Computed values

compound & symmetry & case & functional & remark & result \\
\hline
monoclinic IGZO & P2/m & interstitial F complexed with interstitial H, Ga and Zn ordered in rows, charge +1, spin 1/2, about C1 symmetry, nucleus: O with 1 Ga at 1.91 Å and 2 Zn at 2.01 to 2.02 Å, with the most spin & DD-PBE0 on HSE06 geometries & a lower, rearranged state exists & isotropic ¹⁷O hyperfine coupling a -58.4 MHz; axial ¹⁷O hyperfine coupling b (A∥ = a + 2b) -95.5 MHz; quadrupole coupling eQVzz/h of ¹⁷O -8.36 MHz; net spin on the atom (in its Voronoi cell) 0.592 electrons \\
(101)-oriented alpha-cristobalite SiO$_{2}$ with a silanol number of 4.9 OH/nm2 (all single silanols) & - & reaction O-H* + InCl3 → O-InCl2* + HCl (first ligand exchange), 1.63 nm² cell & transition-state theory on RPBE//r2SCAN+rVV10 & r2SCAN+rVV10 missed its lab check on barriers; the products lie above the transition state & log10 of the rate of crossing the barrier in s⁻¹ (from the gas at 1 Torr, per free site, 400 °C) -3.0; log10 of the rate constant of crossing the barrier in s⁻¹ (from the adsorbed state, 100 °C) 0.1; log10 of the rate constant of crossing the barrier in s⁻¹ (from the adsorbed state, 200 °C) 2.6; log10 of the rate constant of crossing the barrier in s⁻¹ (from the adsorbed state, 300 °C) 4.3; log10 of the rate constant of crossing the barrier in s⁻¹ (from the adsorbed state, 400 °C) 5.4 \\